DFT results

r2SCAN meta-GGA run on La4Co3MnO12 (P-1), (001) facet, terminated by a half layer of O, with 2 Co beneath and, on the other side, terminated by a half layer of O, with La2O beneath finished: mean E_surf = 1.57 J/m², average of the principal surface stresses (mean of both faces, tension positive) = 0.4 N/m
r2SCAN meta-GGA run on L21 Rh2MnAl, (100) facet, terminated by 2 Rh, with MnAl beneath and, on the other side, MnAl-terminated, with 2 Rh beneath finished: mean E_surf = 2.52 J/m², average of the principal surface stresses (mean of both faces, tension positive) = 1.3 N/m
r2SCAN meta-GGA run on Sr2Pt4Ga3Al (P-4m2), (100) facet, SrPt2GaAl-terminated, with SrPt2Ga2 beneath and, on the other side, SrPt2Ga2-terminated, with SrPt2GaAl beneath finished: mean E_surf = 1.03 J/m², average of the principal surface stresses (mean of both faces, tension positive) = 1.4 N/m
r2SCAN meta-GGA run on WCo3 (P-6m2), (0001) surface, ending in Co over Co and W and, on the other side, ending in Co over W finished: mean E_surf = 2.23 J/m², average of the principal surface stresses (mean of both faces, tension positive) = 0.2 N/m